Calculated properties

1. sulvanite-type Cu3VTe4 (P-43m), W substituting for V, 1 in 4: r²SCAN+D3(BJ) ΔE_sub 1.96 eV
2. (110) VCrRuGa surface (F-43m), 8.4 Å thick: DFT (r2SCAN) (remark: doubtful) net magnetization 0.57 μ_B/atom
3. Ti2Ta2Zn (Fmmm), (010) surface, 8.7 Å film: HISS near-Fermi-level density of states (DOS, window half-width ≈ 0.2 eV) 0.727 states/eV per atom
4. Cr4Fe5 (I4/mmm), vanadium incorporated on the chromium sublattice, 1/12 substitution: DFT (PBEsol) (remark: doubtful) total spin moment per cell 27.26 Bohr magnetons
5. Ti5Ru4Cu (P4/m), neutral interstitial nitrogen (N_i), 30-site supercell, all Δμ = 0 relative to the elemental phases: PET-MAD-S 1.6 (machine-learned potential) E_f -1.61 eV
6. (110) thortveitite-type manganese(II) pyroarsenate surface, 15.7 Å thick: HSE12 (remark: not the ground state) calculated energy band gap 3.74 eV
7. TiTaCo2Al4 (P4mm): PET-OMat-S (machine-learned potential) bulk modulus K 126 GPa
8. Sr3Zn8Ga3 (P-1), neutral interstitial zinc (Zn_i), 28-site supercell, all Δμ = 0 relative to the elemental phases: hybrid DFT (HSE06) (remark: doubtful: it includes the strain energy of another functional's geometry) E_f 0.30 eV
9. Y8C3N (R-3m), neutral vacancy on the yttrium sublattice (V_Y) (next to 2 C and 1 N), 24-site supercell, all Δμ = 0 relative to the elemental phases: MACE-MPA-0 (machine-learned potential) E_f 2.98 eV
10. Sr2CaI6, neutral vacancy on the calcium sublattice (V_Ca) in a sheet, calculated in a cell of 45 atoms: DFT (LDA) electron affinity 6.04 eV
11. La6RhZn2 (P-62m): SCAN+rVV10 near-Fermi-level density of states (DOS, window half-width ≈ 0.4 eV) 1.194 states/eV per atom
12. CrFe2Ni5 (I4/mmm): DFT (PBEsol) (remark: doubtful) cell volume per atom 10.7 Å^3/atom
13. magnesium acetylide (MgC2), thin (110)-oriented layer, t ≈ 14 Å, outermost C atoms replaced with Si: TASK electron affinity 3.72 eV
14. MnGeO3 (C2/c), (001) surface, 10.3 Å film: rigid-ion Morse (force field) (remark: not the ground state) surface energy γ 1.38 J/m²
15. GaAl3Sb4 (Pm), neutral Al vacancy (site 1 of 3), 32-atom cell, from the pure elements: PET-OMat-S (machine-learned potential) E_f 2.33 eV
16. Cs3Rb3Bi2, thin (11-20)-oriented layer, t ≈ 10 Å, outermost Cs atoms replaced with Na: DFT (r2SCAN) valence band maximum below the vacuum level 2.20 eV